{"formula": "Ru(0001) (clean surface)", "case": "reaction C6H9* + H2 → BuCCH + H* at a full inhibitor layer of 1-hexyne (bound by BuCCH → C6H9* + ½ H2; 6.3 per nm²), 1.57 nm² cell", "xc": "RPBE//r2SCAN+rVV10", "remark": "r2SCAN+rVV10 missed its lab check on layers' densities and losses; a higher saddle may lie on the way; a lower path may exist", "Ea from the adsorbed state [eV]": 1.70, "energy of the transition state with respect to the separated reactants [eV]": 1.74}
{"formula": "bare W(110)", "case": "reaction AlMe2(OiPr) → AlC4H10O* + CH3* (AlMe2(OiPr) = isopropoxodimethylaluminium) at a full inhibitor layer of butanethiol (bound by BuSH → C4H9S* + ½ H2; 6.1 per nm²), less one molecule per cell,, 1.48 nm² cell", "xc": "rev-vdW-DF2//r2SCAN+rVV10", "remark": "not checked against measurements; the inhibitors move aside, over an unknown barrier; the reference layer relaxed to a lower form; the top may be a constrained point on the way into the layer", "energy of the transition state with respect to the separated reactants [eV]": 0.77, "increase in TS energy caused by the inhibitor, relative to the uninhibited surface, each at its best site [eV]": 3.32}
{"formula": "clean amorphous Al2O3", "case": "tetrakis(tert-butoxo)hafnium adsorbed, 1.11 nm² cell, gas at 10 Pa", "xc": "transition-state theory on optB88-vdW//r2SCAN+rVV10", "remark": "not checked against measurements; crowded by its periodic images; one patch of a glass that a learned potential made", "log10 of the equilibrium site occupancy (fraction of sites) by the intact molecule at 250 °C, neglecting reactions": 0.0}
{"formula": "OH-terminated amorphous HfO2 (6.7 OH nm⁻²)", "case": "reaction [C6H6N]* + GaMe3 → Me* + [C6H6N]GaMe2 (GaMe3 = trimethylgallium) at a full inhibitor layer of aniline (bound by aniline + OH* → C6H6N* + H2O; 4.2 per nm²), less one molecule per cell,, 1.19 nm² cell, gas at 10 Pa", "xc": "transition-state theory on ωB97M-V//r2SCAN+rVV10", "remark": "not checked against measurements; from a constrained structure, not a true saddle; one patch of a glass that a learned potential made; the products lie above the transition state; with estimated vibrations", "lg(r_net / s⁻¹) per site, competing pathways excluded, T = 150 °C": -7.3, "lg(r_net / s⁻¹) per site, competing pathways excluded, T = 250 °C": -6.5, "lg(r_net / s⁻¹) per site, competing pathways excluded, T = 350 °C": -6.0}
{"formula": "(110) face of silicon in which every outermost atom carries one hydrogen atom", "case": "reaction Si-H* + RuCp2 → Si-Ru(C5H5)* + CpH (RuCp2 = bis(cyclopentadienyl)ruthenium), 1.25 nm² cell, gas at 10 Pa", "xc": "transition-state theory on r2SCAN+rVV10", "remark": "this method missed its lab check on sticking probabilities", "Arrhenius activation energy for reaction from the adsorbed state (250 °C) [eV]": 2.33, "base-10 logarithm of the Arrhenius A factor for reaction from the adsorbed precursor state in s⁻¹ at 250 °C": 13.2, "base-10 logarithm of the unimolecular rate constant from the adsorbed state in s⁻¹ at 250 °C": -9.2, "log kb (base 10, backward reaction, s⁻¹) at 250 °C": 10.8, "log10 of the reaction probability per impingement at T = 250 °C": -22.2}
{"formula": "bare TiN(100) surface", "case": "tricarbonyl(trimethylenemethane)ruthenium adsorbed on a full inhibitor layer of dichlorodimethylsilane (bound by SiMe2Cl2 → SiC2H6Cl* + Cl*; 1.7 per nm²), less one molecule per cell,, 1.78 nm² cell", "xc": "transition-state theory on optB88-vdW//r2SCAN+rVV10", "remark": "not checked against measurements; its electronic state is in doubt; with estimated vibrations", "Arrhenius activation energy Ea,des for desorption of the intact molecule, T = 250 °C [eV]": 1.17, "base-10 logarithm of the rate constant for desorption of the intact molecule in s⁻¹ at 150 °C": 5.3, "base-10 logarithm of the rate constant for desorption of the intact molecule in s⁻¹ at 250 °C": 8.0, "base-10 logarithm of the rate constant for desorption of the intact molecule in s⁻¹ at 350 °C": 9.8}
{"formula": "m-ZrO2(-111) hydroxylated with 4.5 bridging OH nm⁻²", "case": "reaction O-[C3H9Si]* + HfCl4 → O-HfCl3* + [C3H9Si]Cl at a full inhibitor layer of (dimethylamino)trimethylsilane (bound by SiMe3(NMe2) + H* → SiC3H9* + C2H7N; 3.0 per nm²), 1.33 nm² cell, gas at 10 Pa", "xc": "transition-state theory on r2SCAN+rVV10", "remark": "not checked against measurements; from a constrained structure, not a true saddle; the top may be a constrained point on the way into the layer; with estimated vibrations", "lg(r_net / s⁻¹) per site, competing pathways excluded, T = 150 °C": -8.6, "lg(r_net / s⁻¹) per site, competing pathways excluded, T = 250 °C": -7.4, "lg(r_net / s⁻¹) per site, competing pathways excluded, T = 350 °C": -6.5}
{"formula": "Si0.5Ge0.5(100) surface with each dimer's Si bearing OH and its Ge bearing H, on alternate sides of the dimer row", "case": "reaction MoO2Cl2 → MoOCl2(H)* + O* (in which the surface's Si-Ge bond parts, with what it took from the surface in brackets) at a full inhibitor layer of (dimethylamino)trimethylsilane (bound by SiMe3(NMe2) + H* → SiC3H9* + C2H7N; 3.3 per nm²), less one molecule per cell,, 1.22 nm² cell", "xc": "HSE06-D3(BJ)//r2SCAN+rVV10", "remark": "not checked against measurements; a structure isn't fully relaxed; from a constrained structure, not a true saddle; one random arrangement of the alloy", "energy of the transition state with respect to the separated reactants [eV]": 0.14, "Ea from the adsorbed state [eV]": 1.09, "increase in TS energy caused by the inhibitor, relative to the uninhibited surface, each at its best site [eV]": 0.13}
{"formula": "Cu(111) (clean surface)", "case": "(cyclopentadienyl)trimethoxohafnium adsorbed on a full inhibitor layer of aniline (bound by aniline → C6H6N* + ½ H2; 5.4 per nm²), less one molecule per cell,, 1.48 nm² cell", "xc": "r2SCAN+rVV10", "minimum Hf(molecule)–H(inhibitor) distance [Å]": 3.13, "precursor Hf height above the top non-hydrogen atom of the undisturbed layer [Å]": 3.6, "net Bader charge on the adsorbed molecule [e]": -0.01}
{"formula": "amorphous SiO2 with 4.1 OH per nm²", "case": "reaction O-H* + MoCl5 → O-MoCl4* + HCl at a full inhibitor layer of benzoic acid (bound by PhCOOH + OH* → C7H5O2* + H2O; 3.4 per nm²), less one molecule per cell,, 1.45 nm² cell, gas at 10 Pa", "xc": "transition-state theory on rev-vdW-DF2//r2SCAN+rVV10", "remark": "not checked against measurements; one patch of a glass that a learned potential made; the slab has a lower form; with estimated vibrations", "lg(r_net / s⁻¹) per site, competing pathways excluded, T = 250 °C": -6.1, "lg(r_net / s⁻¹) per site, competing pathways excluded, T = 400 °C": -5.1, "lg(r_net / s⁻¹) per site, competing pathways excluded, T = 550 °C": -4.4}
{"formula": "Pt(111) (clean surface)", "case": "MoO2Cl2 adsorbed on a full inhibitor layer of butylphosphonic acid (bound by BuPO3H2 → PC4H10O3* + ½ H2; 4.8 per nm²), 1.67 nm² cell, gas at 10 Pa", "xc": "transition-state theory on optB88-vdW//r2SCAN+rVV10", "remark": "not checked against measurements; with estimated vibrations", "log10 of the equilibrium site occupancy (fraction of sites) by the intact molecule at 400 °C, neglecting reactions": -8.3}
{"formula": "disordered RuO2 layer on Ru(0001), with 3.8 OH per nm² (a model of ruthenium's native oxide)", "case": "reaction MoCl5 → MoCl4* + Cl* at a full inhibitor layer of aniline (bound by aniline + OH* → C6H6N* + H2O; 3.8 per nm²), 1.57 nm² cell", "xc": "rev-vdW-DF2//r2SCAN+rVV10", "remark": "not checked against measurements; from a constrained structure, not a true saddle; its electronic state is in doubt; one patch of a glass that a learned potential made; the top may be a constrained point on the way into the layer", "energy of the transition state with respect to the separated reactants [eV]": 0.20, "increase in TS energy caused by the inhibitor, relative to the uninhibited surface, each at its best site [eV]": 1.95}
{"formula": "Mo(110) (clean surface)", "case": "reaction Ru(cymene)(chd) → C16H21Ru* + H* (by C-H scission; Ru(cymene)(chd) = (1,3-cyclohexadiene)(p-cymene)ruthenium), 1.12 nm² cell, gas at 10 Pa", "xc": "transition-state theory on optB88-vdW//r2SCAN+rVV10", "remark": "r2SCAN+rVV10 missed its lab check on sticking probabilities; crowded by its periodic images; the adsorbed molecule has a nearly broken bond", "Arrhenius activation energy for reaction from the adsorbed state (250 °C) [eV]": 1.73, "base-10 logarithm of the unimolecular rate constant from the adsorbed state in s⁻¹ at 250 °C": -3.9}
{"formula": "a-MoO3 surface (4.1 OH nm⁻²) representing the native oxide of molybdenum", "case": "reaction Mo(C6H6)2 → C12H11Mo* + H* (by C-H scission, and then H2O leaves to the gas, taking the surface's OH with it), 1.46 nm² cell", "xc": "optB88-vdW//r2SCAN+rVV10", "remark": "r2SCAN+rVV10 missed its lab check on barriers; a higher saddle may lie on the way; a lower path may exist; a structure isn't fully relaxed; its electronic state is in doubt; one patch of a glass that a learned potential made; other bonds change too; the path was followed in a higher electronic state", "Ea from the adsorbed state [eV]": 1.10, "energy of the transition state with respect to the separated reactants [eV]": -1.40}
{"formula": "Cu2O(100) (5.6 bridging OH/nm², a model of copper's native oxide) after O-H* + WF6 → O-WF5* + HF, with its product in place", "case": "H2 adsorbed, 1.43 nm² cell", "xc": "r2SCAN+rVV10", "change in the cell's dipole moment on adsorption (positive if its positive end points outward) [e Å]": -0.01, "vibrational zero-point term in the adsorption energy [eV]": 0.06, "harmonic entropy change of adsorption, ΔS_ads(250 °C, 1 bar) [J/(mol K)]": -76}
{"formula": "Co(0001) (clean surface)", "case": "reaction [C4H9S]* + MoCl5 → Cl* + [C4H9S]MoCl4 at a full inhibitor layer of butanethiol (bound by BuSH → C4H9S* + ½ H2; 6.1 per nm²), 1.47 nm² cell, gas at 10 Pa", "xc": "transition-state theory on optB88-vdW//r2SCAN+rVV10", "remark": "not checked against measurements; a higher saddle may lie on the way; an inhibitor lifts off the surface, over an unknown barrier; from a constrained structure, not a true saddle; includes a rearrangement of the surface; the adsorbed precursor is ionized, so this holds only at about one per cell; the separated products may be too high; the top may be a constrained point on the way into the layer; with estimated vibrations", "lg(r_net / s⁻¹) per site, competing pathways excluded, T = 250 °C": -18.4, "lg(r_net / s⁻¹) per site, competing pathways excluded, T = 400 °C": -14.5, "lg(r_net / s⁻¹) per site, competing pathways excluded, T = 550 °C": -12.0}